Calculated properties

The (201) facet of SrPd2Sn4 (No. 63) was studied in r²SCAN+rVV10, where its electron work function equals 3.98 eV.

FeCo5Ga2 (No. 139) was studied in r2SCAN, where its computed E_gap equals 0.00 eV.

Ca3IrN3 (No. 63) was studied in r2SCAN, where its compression modulus equals 98 GPa.

Within an optimally tuned hybrid (PBE-based), chalcopyrite silver gallium ditelluride is found to have a SR exact-exchange weight from optimal tuning of 30.4 % and a spread of the WF selected for tuning of 3.18 Å².

The (211) facet of Ni3In7 (No. 229) (treated as non-magnetic) was studied in r2SCAN, where its E_surf equals 0.94 J m-2.

Within r2SCAN, SrLaMgSbO6 (No. 7) is found to have a modulus of rigidity of 81 GPa and a Young's modulus of elasticity of 203 GPa.

Within an independent-particle absorption spectrum (r²SCAN, shifted to HSE06's gap), SiPN3 (P21) is found to have a computed offset of the absorption edge above Eg of 0.12 eV, a birefringence at a wavelength of 589 nm of 0.108 and a real part of the complex refractive index at 589 nm of 1.97.

Within Boltzmann equation in the hybrid HSE06, AlCrW2O8 (Cm) (temperature: 300) (remark: without scattering by spins) is found to have an average lattice thermal conductivity at 300 K from the Boltzmann transport equation (HSE06) of 31.57 W m-1 K-1, a LTC in the most thermally resistive direction at 300 K from the phonon Boltzmann equation at the HSE06 level of 19.20 W m-1 K-1 and a max/min LTC anisotropy at 300 K (DFT-HSE06 + BTE) of 2.41.

Within Boltzmann equation in r²SCAN, Mg2CoCr3S8 (No. 166) is found to have a r2SCAN BTE coherent share of κ_lat at 300 K of 1.04 % and a mean phonon Γ/ω at 300 K (r2SCAN BTE) of 0.44 %.

TaNi2Rh (Amm2) was studied in r2SCAN, where its principal plasma energy ratio ħω_p,mid/ħω_p,max equals 0.95, its planar-surface αs equals 40 %, its visible light transmittance of a film 10 nm thick equals 11 %, its −ε1/ε2 at 633 nm equals 0.00, its reflectance (633 nm) equals 60 % and its polarised reflectance contrast ΔR at 633 nm equals 3 points.

Within r2SCAN, Ac2Hg5 (Cmcm) is found to have a ⟨ε2^inter⟩ (λ = 800–2500 nm) of 49.5, a spectrally averaged (700–1350 nm) volume-normalised absorption of a small nanosphere in water of 4.5 μm² per μm³ and a spectrally averaged (400–700 nm) volume-normalised absorption of a small nanosphere in water of 18.4 μm² per μm³.

In2V2O7 (No. 227) was studied in HSE06, on the structure from r²SCAN+U, where its electronic contribution to the dielectric constant equals 6.10.

Within r2SCAN, HgPb4 (No. 87) is found to have a crystal density of 11.46 g/cm³, a signed distance to the hull of all other phases (positive above) of 7 meV atom⁻¹, a cohesive energy of 2.34 eV per atom and a total DOS at the Fermi energy of 0.48 per eV per atom. Experimentally, Hg0.2Pb0.8 (fcc solid solution, Fm-3m) has a density of 11.8 g/cm³ (X-ray density).

Within HSE06, RbCu2TaS4 (No. 40) is found to have a volume per atom of 25.5 A^3/atom.

HgCd2Te3 (No. 9) was studied in r²SCAN+rVV10, where its modulus of rigidity equals 13 GPa and its Young's modulus of elasticity equals 37 GPa.

The (10-11) facet of CoRu3 (No. 194) (treated as non-magnetic) was studied in LDA, where its electron work function equals 4.97 eV.

Within r²SCAN+D3, ZrOTe (No. 129) is found to have a ΔHf of -2.40 eV per atom.

Within r2SCAN, Ho4BBr5 (No. 12) is found to have a r2SCAN electron-phonon resistivity at 300 K in the lowest-resistivity direction of 40.24 μΩ-cm.

ilmenite-type MgGeO3 (R-3) was studied in HSE06 with spin-orbit coupling, on the junction's k-mesh, where its computed energy gap Eg of the crystal forming the junction (spin-orbit interaction included) equals 5.93 eV.

CaSc2Te4 (No. 10) was studied in Boltzmann equation in r²SCAN, where its r2SCAN BTE coherent share of κ_lat at 300 K equals 3.60 %, its κL anisotropy (max/min) at 300 K from the r²SCAN phonon BTE equals 2.19, its r2SCAN phonon thermal conductivity κph in the direction of poorest heat conduction at 300 K equals 2.23 W m-1 K-1, its mean phonon Γ/ω at 300 K (r2SCAN BTE) equals 1.94 % and its direction-averaged lattice contribution to the thermal conductivity at 300 K from Boltzmann transport theory at the r2SCAN level equals 3.78 W m-1 K-1.

LiFe2 (No. 227) was studied in r2SCAN, where its modulus of rigidity equals 46 GPa and its Young's modulus of elasticity equals 116 GPa.

Mg4TeSe2S (No. 121) (temperature: 300) was studied in r2SCAN, where its largest principal value of the r2SCAN BTE lattice thermal conductivity tensor at 300 K equals 11.21 W m-1 K-1, its average LTC at 300 K excluding isotope scattering, from r2SCAN Boltzmann transport calculations equals 11.67 W m-1 K-1, its Γ_4ph/Γ_total of heat-carrying phonons at 300 K (r2SCAN, BTE) equals 10.2 %, its MFP below which phonons contribute 50% of κ_lat at 300 K (r²SCAN, BTE) equals 150.6 nm, its lattice thermal conductivity κa at 300 K from r2SCAN BTE calculations equals 11.21 W m-1 K-1 and its b-axis lattice thermal conductivity at 300 K from the Boltzmann transport equation with r2SCAN equals 11.21 W m-1 K-1.

Within r2SCAN, Fe2Co3Si (Cmmm) is found to have a crystal density of 7.85 g/cm³, a signed distance to the hull of all other phases (positive above) of 43 meV atom⁻¹, a cohesive energy of 5.00 eV per atom and a total DOS at the Fermi energy of 0.29 per eV per atom.

Within r²SCAN+rVV10, the (100) facet of Cu2MgIn2S5 (No. 8) (remark: may be polar) is found to have an E_surf of 0.81 J m-2.